Crystal  Case  Theory  Remark  Nuclear quadrupole coupling constant C_Q of ⁶⁷Zn [MHz]  Electric-field-gradient (EFG) asymmetry η
a-InGaZnO4  Zn atom (bonded to 5 O; 3.61 Å from the defect) at an O vacancy (charge 0; the missing O was bonded to 3 In and 1 Zn; nearest metals In at 1.5 Å, In at 2.0 Å, In at 2.4 Å, Zn at 2.5 Å and Zn at 3.1 Å)  r²SCAN  such values missed their lab check; a learned potential made the glass; the sign means little, as η is near 1  24.3  0.95